Calculated properties

RuKO3 [P21/m] / TPSS / net magnetic moment μ: 0.20 μB per atom
Sn3Ta2S10 [P-3m1] / r2SCAN+D3(BJ) / atomic volume: 21.5 Å3/atom
In2NaAgSe4 [I-42m] / r²SCAN (remark: doubtful) / orientationally averaged effective hole mass (harmonic average): 0.416 m₀
Mg2OS [I-42d] / PBEsol / calculated band gap: 2.46 eV